Computed values

Compound & Case & Theory & net Bader charge on the adsorbate's original atoms [e] & Δφ upon adsorption [eV] \\
\hline
O3 adsorbed on bare Nb(110) & coverage 0.81 per nm², reacted: split into 3 × O (on Nb), 2 O-O bonds opened & r2SCAN+rVV10 & -3.73 & -0.17 \\